Simulation summary

r²SCAN run on wurtzite-type AlN with beryllium substituted on 8.33% and titanium on 8.33% of the cation sites, 0 GPa, one Al40Be4Ti4N48 quasirandom supercell, spatially uniform +P to −P switching through P6_3/mmc (remark: not checked against measurements) finished: ferroelectric switching energy barrier = 169.1 meV per formula unit, energy difference between the reversed and initial states at fixed dopant positions = -2.0 meV per formula unit, half of the polarisation reversal 2P_s along the c-axis = 131.6 μC/cm2